Computed values

According to rev-vdW-DF2, the band of the torsion of OH bonded to Hf (one mode per cell) at the reacting site before the step Hf-O-H* + Zr(NMe2)4 → Hf-O-Zr(NMe2)3* + HNMe2 (earlier: HfCl4 binds at O-H and loses Cl as HCl, then H2O replaces the grafted group's Cl with OH, releasing HCl (three times)) on α-cristobalite SiO2(101) with 4.9 single silanols per nm² (1.6 nm² cell) (remark: such values missed their lab check in r2SCAN+rVV10; less sure, as it couples to atoms that were held) has a harmonic normal-mode frequency of 419 cm⁻¹.

At the DFT (PBEsol) level, the band of the Ru-C stretch of CH bonded to two C and Ru (mixed with the skeletal bend at CH bonded to two C and Ru; one mode per cell) at the reacting site after the step RuCp2 → Ru(C5H5)* + C5H5* on Ru(0001) covered by a quarter monolayer of hcp-hollow O in a (2×2) structure (1.0 nm² surface cell) (remark: such values missed their lab check in r2SCAN+rVV10; the product may have lower forms) shows a harmonic normal-mode frequency of 401 cm⁻¹.

According to r²SCAN+rVV10, the band of the bend of SiH bonded to three Si (the lower in wavenumber of 2 such; 2 modes per cell) at the reacting site after the step Ge2H6(g) → GeH3* + GeH3* (at two bonded surface atoms (bare Si and bare Ge)) on otherwise hydrogen-covered silicon (110) face (1.3 nm² surface cell) (remark: the product may have lower forms) has a harmonic band position averaged over modes with intensities as weights of 613 cm⁻¹ and a harmonic frequency with H replaced by D of 462 cm⁻¹.

According to PBEsol at r²SCAN's lattice, Al_Hf–N_O in HfO2 (hafnium oxide) in Pca21 (charge +3, at a 3-fold site of O, C1 symmetry, local vibrational mode: the 2nd highest of 2, an asymmetric O-N-O stretch) (remark: its lab check passed, but had no case like this) has a mode frequency (harmonic) of 949 cm⁻¹.

At the DFT (r2SCAN) level, Mg_Ga–Si_Ga in zinc-blende gallium arsenide (charge 0, Cs symmetry, local vibrational mode: the highest of 6) shows a mode frequency (harmonic) of 390 cm⁻¹, a harmonic wavenumber for a supercell of 64 lattice sites with single-k-point sampling of 389 cm⁻¹ and a harmonic LVM frequency ω with ³⁰Si instead of ²⁸Si as the defect Si atom of 379 cm⁻¹.

According to r²SCAN+rVV10, the band of the antisymmetric N-H stretch of hydrogen-bonded NH2 bonded to Si (one mode per cell) at the reacting site after the step N-H* + N-Hf(NH2)3* → (N)2Hf(NH2)2* + NH3 (earlier: HfCl4 binds at N-H and loses Cl as HCl, then NH3 replaces the grafted group's Cl with NH2, releasing HCl (three times)) on β-Si3N4(0001) with surface densities of 6.0 nm⁻² for NH2 and 6.0 nm⁻² for NH (1.5 nm² surface cell) (remark: such values missed their lab check in r2SCAN+rVV10; the product may have lower forms) has a harmonic normal-mode frequency of 3509 cm⁻¹ and a harmonic frequency with H replaced by D of 2578 cm⁻¹.

According to DFT (r2SCAN), Al_La–Ge_La in A-lanthanum oxide (charge -3, at a 4-fold site of O, C1 symmetry, local vibrational mode: the 4th highest of 4) (remark: its lab check passed, but had no case like this) has a mode frequency (harmonic) of 622 cm⁻¹.

According to r²SCAN+rVV10, a gain peak (mostly the umbrella of CH3 bonded to Si and W) in the infrared difference spectrum (after less before, reacting groups only, field normal to the surface, 20 cm-1 line width) of the step SiMe3(NMe2) → SiMe3* + NMe2* on clean (110) surface of tungsten (1.1 nm² surface cell) (remark: such values missed their lab check in r2SCAN+rVV10; the product may have lower forms) has a harmonic normal-mode frequency of 1340 cm⁻¹.

According to DFT (PBEsol), the band of the symmetric Mo-Si stretch of SiH bonded to four Mo (one mode per cell) at the reacting site after the step SiH2* → SiH* + H* (earlier: SiH4 dissociates at its bond to H, then the fragment gives H to the face) on bare Mo(110) (1.1 nm² cell) (remark: such values missed their lab check in r2SCAN+rVV10; the product may have lower forms) has a harmonic normal-mode frequency of 394 cm⁻¹.